{"compound": "Ag2NiSn", "space_group": "#31", "system": "(100) surface, 4.6 Å film", "method": "PBEsol", "remark": "doubtful", "density of electronic states g(E) within roughly 0.2 eV on either side of the Fermi level [states/eV per atom]": 0.631}
{"compound": "Mo3Al3Si2Ge", "space_group": "#5", "method": "PBE", "V/N [Å³/atom]": 14.7}
{"compound": "ordered Ta0.5Nb0.5C", "space_group": "#187", "system": "(11-20) surface, 4.5 Å film", "method": "PW91", "computed energy gap [eV]": 0.00}
{"compound": "W2MoGeSi5", "space_group": "Cm", "system": "neutral Si vacancy (next to 3 Ge, 1 Mo, 2 Si and 4 W), 27-atom cell, from the pure elements", "method": "PBEsol", "energy of formation [eV]": 2.57}
{"compound": "Bi2PCl2I", "space_group": "#31", "system": "ultrathin sheet, 2 layers", "method": "PBE+D3(BJ)", "VBM depth below vacuum [eV]": 5.07}
{"compound": "titanium orthosilicate", "space_group": "#3", "method": "r²SCAN", "computed largest gap near EF [eV]": 4.327, "computed energy separation between the highest filled and lowest empty states [eV]": 4.327}
{"compound": "Ga2AlInO6", "space_group": "#146", "method": "PBE", "density [g/cm3]": 6.042, "⟨dNN⟩ [Å]": 1.950, "average distance from Al to its 6 nearest neighbors [Å]": 1.959, "average distance from In to its 6 nearest neighbors [Å]": 2.196}
{"compound": "TiNbNi2Al4", "space_group": "#25", "method": "r²SCAN", "density of electronic states g(E) within roughly 0.4 eV on either side of the Fermi level [states/eV per atom]": 0.684}
{"compound": "ordered SnS1.5Te0.5", "space_group": "#156", "system": "neutral S vacancy (site 3 of 3), 24-atom cell", "method": "rev-vdW-DF2", "density of electronic states g(E) within roughly 0.4 eV on either side of the Fermi level [states/eV per atom]": 0.274}
{"compound": "SiGe", "space_group": "P3m1", "system": "neutral Si vacancy (site 1 of 3), under +1.5% of biaxial strain in the (0001) plane ({111} on the underlying cubic axes), 24-atom cell, Ge-rich", "method": "SevenNet-0 (machine-learned potential)", "energy of formation [eV]": 1.28}
{"compound": "Pd4Se", "space_group": "#114", "system": "(001) surface, 11.3 Å film", "method": "PBE", "work function Φ [eV]": 4.73}
{"compound": "GeSb2Se2Te2", "space_group": "R3m", "method": "PW91", "remark": "doubtful: the gap is so narrow that the bands may be inverted", "orientationally averaged effective hole mass (harmonic average) [m_e]": 0.733}
{"compound": "niobium mononitride", "space_group": "#109", "system": "(110) surface, 5.1 Å film", "method": "HSE06", "computed Eg^dir [eV]": 0.666}
{"compound": "stishovite (silicon dioxide)", "system": "(110) surface, 8.9 Å film", "method": "PBE+D3", "VBM depth below vacuum [eV]": 7.72, "lab value": "SiO2 (amorphous): ionisation energy 9.4 eV"}
{"compound": "Co3Se4", "space_group": "C2/m", "system": "(001) surface, 10.6 Å film", "method": "LDA", "work function Φ [eV]": 5.22}
{"compound": "Mg3Lu", "system": "(111) surface slab, about 10 Å thick", "method": "LDA", "unit-cell edge length a [Å]": 6.384, "⟨dNN⟩ [Å]": 3.100, "out-of-plane distance between the outermost atoms [Å]": 7.900}